compound & symmetry & system & functional & density of states within about 0.2 eV of the Fermi energy [states/eV per atom] \\
\hline
hexagonal LuZnGe & P6$_3$/mmc, hexagonal & in the LaZnGe lattice & HSE & 0.373 \\